compound; space group; case; theory; remark; result
freestanding β-phase ZrNCl monolayer with one N atom replaced by C; -; -; DFT-HSE06; a further charge may be stable; "most positive stable charge state 2 e; most negative thermodynamically stable charge -1 e"
Zn2SiO4 (amorphous); -; reaction Zn-O + H2O → Zn-OH + H-O of one molecule with one Zn-O bond, for one 1.9 Å bond chosen as representative, with 4 O around the Zn under attack and 1 Si plus 2 Zn around the leaving O, at 113° and 119° to the bond; transition-state theory on r2SCAN+rVV10; "not checked against measurements; a learned potential made the glass; other bonds change too; may be several orders of magnitude too high; the search is unsure in glasses with a metal; includes the molecule's move from another atom, where it may react more easily; rough, as the saddle's unstable mode wasn't resolved; the attacked bond doesn't fully break; a higher saddle may lie on the way; no tunnelling or back reaction"; log10 of the reaction rate constant k in s⁻¹ at 25 °C, starting from the molecular precursor state beside the bond -7.8
amorphous SiO2 with 4.1 OH/nm²; -; "reaction O-[C4H12NSi]* + HfCp(OMe)3 → O-Hf(C5H5)(OMe)2* + [C4H12NSi]OMe (HfCp(OMe)3 = (cyclopentadienyl)trimethoxohafnium) at a full inhibitor layer of bis(dimethylamino)dimethylsilane (bound by SiMe2(NMe2)2 + H* → SiC4H12N* + C2H7N; 2.1 per nm²), in-plane cell area 1.45 nm²"; r2SCAN+rVV10; "not checked against measurements; one patch of a glass that a learned potential made; the separated products may be too high; the slab has a lower form"; ΔE, separated reactants → separated products -0.08 eV
a-InGaZnO4; -; Ga atom (bonded to 4 O at 1.83 to 1.87 Å), quenched, defect-free, sample ID 7; HSE06 on r2SCAN geometries; "such values missed their lab check; a learned potential made the glass"; ⁷¹Ga quadrupole coupling constant (C_Q) -13.1 MHz
Mo; No. 229; Al_Mo–F_Mo pair (with F off-center), 1.99 Å pair in a 108-site cell, parent sites 2.73 Å apart, 1 host atom common to both first shells, F–Mo coordination number 3; DFT-r2SCAN; "this method missed its lab check on indium's pairs in Cu and Ag; may include binding to the vacancy beside F; may not be converged with the k-mesh"; E_b (positive if bound) 0.155 eV
S at the symmetric Σ9 (221)[1-10] tilt GB in Rh (fcc); -; interstitial impurity, 1.15 impurity atoms per nm²; PBEsol + Landauer transport; "the same calculation in r2SCAN missed its lab check on pure metals' clean boundaries; may not be converged"; "increase in resistance-area product over the clean boundary 0.034 fΩ m²; area-normalized resistance 0.442 fΩ m²; mean reflection coefficient for electrons 49.8 %; ballistic Landauer conductance per unit area 1.128 ×10¹⁵ S/m²"
diamond (C); -; substitutional Y impurity (Y_C), q = -1, defect density 1×10²⁰ cm⁻³, RTA at 300 K, without phonon-carrier scattering; PBEsol (partly with r2SCAN force constants) + T-matrix and Boltzmann transport; "the same calculation in r2SCAN missed its lab check on dopants that give free carriers; from a small supercell, whose images affect the defect strongly"; "ν at 50% cumulative κ_L 11 THz; phonon mean free path ℓ at which the normalised accumulated κ is 50% 120 nm"
4H-SiC; P63mc; W on Si's site, on the quasi-cubic site of Si, net spin 0 μB at charge +2 and 1 μB at charge +1; DFT-HSE06; such energies were too low in their lab check; "vertical emission energy for radiative capture of an electron by the defect in charge state +2 1.78 eV; vertical defect-to-conduction-band transition energy, initial charge +1 2.44 eV; photon energy of vertical emission on hole capture at charge +1, if radiative 0.70 eV; vertical valence-band-to-defect transition energy, initial charge +2 1.36 eV"
wurtzite ZnO; P63mc; F on O's site, charge +1, atom: O with 4 Zn at 1.93 to 1.99 Å, 3.2 Å from the defect; DFT-r2SCAN; -; "ground-state partial charge on oxygen from Bader analysis -1.27 e; shift in the QTAIM atomic charge of O from its value in the defect-free crystal 0.00 e"
Ir; No. 225; [010] step on the (100) surface, unreconstructed, monatomic step, from vicinal (401), terrace width 7.7 Å; RPBE on rescaled PBEsol geometries; the same calculation in r2SCAN+rVV10 missed its lab check; "step energy per repeat unit along the edge 396 meV; formation energy per unit length of step edge 101.8 meV/Å"
Ti(NH3)Br2 adsorbate on the N/Ti-terminated TiN(100) facet; -; -; r2SCAN+rVV10//rev-vdW-DF2; the same calculation in rev-vdW-DF2 missed its lab check; ΔE_form (ref. Ti(s), HBr(g), NH3(g), H2(g)) -5.20 eV
5-cation-layer free-standing (111) slab of cubic P-43m ZrO2; -; in-plane lattice relaxed, with areas as cut, bare, held to its symmetry; r2SCAN+rVV10; "not checked against measurements; keeps its phase only while its symmetry is held"; "lower principal in-plane strain from the bulk's lattice (positive if tensile) -2.59 %; higher principal in-plane strain from the bulk's lattice (positive if tensile) -2.59 %; energy gained by relaxing the in-plane lattice 38.7 meV per cation"
ZrO2:Ni (Pca2₁, 9.38% cation-site substitution, 4.69% of O sites vacant for charge balance); -; stress-free, one Zr29Ni3O61 SQS, monodomain, 1 = long axis, 3 = polarization direction with fluorite as the nonpolar reference; DFT-HSE06; not checked against measurements; "e33 piezoelectric coefficient -0.67 C/m2; e31 piezoelectric coefficient -0.54 C/m2; e32 piezoelectric coefficient -1.28 C/m2; e15 piezoelectric coefficient 0.09 C/m2; e24 piezoelectric coefficient 0.71 C/m2"
a free-standing (100) film of 6 cation layers cut from tetragonal (P42/nmc) Hf0.5Zr0.5O2; -; indexed on a 3.6 × 3.6 × 5.2 Å cell, Hf and Zr in alternate planes, bare; r2SCAN+rVV10; "not checked against measurements; the film left that phase as it relaxed, and what it became depends on the search"; "average bond length d_avg of surface O coordinated to 3 metal atoms 2.14 angstrom; ⟨q_Bader⟩ of surface O_3c -1.31 e"
reaction 4 IrSi(s) + IrH(PF3)4(g) → Ir3Si(s) + 2 IrP2(s) + 3 SiF4(g) + 1/2 H2(g); -; -; rev-vdW-DF2; this method missed its lab check, putting depositions too far uphill; "reaction energy from total electronic energies -8.66 eV; reaction Gibbs energy at 200 °C with all gaseous species at partial pressures of 1 bar -10.08 eV; reaction Gibbs energy at 300 °C with all gaseous species at partial pressures of 1 bar -10.34 eV; reaction Gibbs energy at 400 °C with all gaseous species at partial pressures of 1 bar -10.60 eV"
Li8Pb3; R-3m; r2SCAN structure; DFT-r2SCAN; -; "Sharvin conductance per unit area through the (0001) plane 0.213 ×10¹⁵ S/m²; Sharvin conductance per unit area through the (10-10) plane 0.350 ×10¹⁵ S/m²; Sharvin conductance per unit area through the (11-20) plane 0.347 ×10¹⁵ S/m²; Sharvin conductance per unit area through the (10-11) plane 0.346 ×10¹⁵ S/m²"